DFT results

Compound & Space group & Case & Functional & Remark & Result \\
\hline
Cd4Se2STe & Pmm2 & - & r2SCAN & doubtful & hole mass (harmonic mean over directions) 0.257 m_e \\
Nb4LiNa3O12 & C2 & - & PBEsol & doubtful & hole mass (harmonic mean over directions) 2.944 m_e \\
TiZrSrBaO6 & Pmmm & - & PBEsol & - & hole mass (harmonic mean over directions) 1.235 m_e; highest zone-centre vibration of the computed cell 778.4 cm⁻¹ \\
MgGeO3 & C2/m & - & mBJ & doubtful & hole mass (harmonic mean over directions) 4.133 m_e \\
Ti2ZrSrBa2O9 & P-3m1 & - & PBEsol & doubtful & hole mass (harmonic mean over directions) 1.192 m_e \\
Ga2In3P5 & Imm2 & - & PBE & - & hole mass (harmonic mean over directions) 0.145 m_e \\
β-CdH2O2 & - & 2D sheet, 3-layer & rev-vdW-DF2 & doubtful & hole mass (harmonic mean over directions) 1.092 m_e \\
WMo2O9 & Cmmm & - & r2SCAN & doubtful: the gap is so narrow that the bands may be inverted & hole mass (harmonic mean over directions) 1.844 m_e \\
InS & P63/mmc & 2D sheet, 3-layer & rev-vdW-DF2 & - & hole mass (harmonic mean over directions) 3.441 m_e \\
B3 MgTe & - & - & RPBE & - & hole mass (harmonic mean over directions) 0.444 m_e \\
AlGaCu2O4 & Pnnm & - & PBEsol & doubtful & hole mass (harmonic mean over directions) 3.993 m_e \\
Ge4SSe3 & Pm & - & LDA & - & hole mass (harmonic mean over directions) 0.614 m_e \\
AlIn4P3As2 & R3m & - & PBEsol & - & hole mass (harmonic mean over directions) 0.087 m_e \\
TiSiO4 & I41md & - & LDA & - & hole mass (harmonic mean over directions) 1.557 m_e \\
Mg2Ca2LiB3N6 & Fmmm & - & r2SCAN & - & hole mass (harmonic mean over directions) 0.819 m_e; highest zone-centre vibration of the computed cell 1826 cm⁻¹ \\
rhombohedral LaAlO3 & R-3c & - & PW91 & doubtful & hole mass (harmonic mean over directions) 1.648 m_e \\
ZnSnSe2 & R3m & 2D sheet, 1-layer & PBE+D3(BJ) & - & hole mass (harmonic mean over directions) 0.234 m_e \\
Sn3HfCa4O12 & P-1 & - & LDA & doubtful & hole mass (harmonic mean over directions) 4.410 m_e \\
SnGeSi2O8 & P3 & - & PBEsol & doubtful & hole mass (harmonic mean over directions) 3.364 m_e \\
Li2SeO4 & P21/c & - & r2SCAN & doubtful & hole mass (harmonic mean over directions) 6.487 m_e \\
Sn3Ge5S4Se4 & Pm & - & r²SCAN+rVV10 & doubtful: differences from other cells or methods may come from unequal k-meshes, smearings or other settings & hole mass (harmonic mean over directions) 0.554 m_e \\
ZnMgHg2Cd2Te6 & C2 & - & PBEsol & doubtful: it relaxed to a cell whose proportions differ from the given one's by over 8% & hole mass (harmonic mean over directions) 0.109 m_e; energy of mixing from CdHgZnTe3 and CdHgMgTe3 in the Imm2 structure -0.020 meV/atom \\
Ga2TeSe & P63mc & 2D sheet, 3-layer & r²SCAN+D3(BJ) & - & hole mass (harmonic mean over directions) 1.774 m_e \\
Al2ScY3N6 & C2 & - & PBE & - & hole mass (harmonic mean over directions) 0.430 m_e; highest zone-centre vibration of the computed cell 626.8 cm⁻¹ \\
Ba4F4BrClI2 & I4mm & - & PBE & doubtful & hole mass (harmonic mean over directions) 1.144 m_e \\
MoWSSe3 & Cm & 2D sheet, 2-layer & GLLB-SC & - & hole mass (harmonic mean over directions) 1.370 m_e \\
Zn3Cd2MgSe6 & P31m & - & PBE+D3(BJ)+U & - & hole mass (harmonic mean over directions) 0.328 m_e; energy of mixing from MgZnSe2 and CdZnSe2 in the P3m1 structure -0.814 meV/atom \\
SnPb3Ge2P6 & P31m & - & r²SCAN+D3(BJ) & doubtful & hole mass (harmonic mean over directions) 0.433 m_e \\
Sc2InAl3Mg3O12 & Cm & - & r2SCAN & doubtful & hole mass (harmonic mean over directions) 2.378 m_e \\
portlandite CaH2O2 & - & - & r²SCAN+D3(BJ) & - & hole mass (harmonic mean over directions) 1.294 m_e \\
Pb5SnO8 & P42212 & - & r2SCAN & - & hole mass (harmonic mean over directions) 1.265 m_e; shear modulus (Hill average) 12.33 GPa; Young's modulus (Hill average) 34.32 GPa; highest zone-centre vibration of the computed cell 588.8 cm⁻¹; energy of mixing from Pb3O4 and Sn3O4 in the P42/mbc structure -117.0 meV/atom; Poisson's ratio (Hill average) 0.391 \\
Bi4Sb2STe8 & C2/m & - & r2SCAN & - & hole mass (harmonic mean over directions) 0.162 m_e \\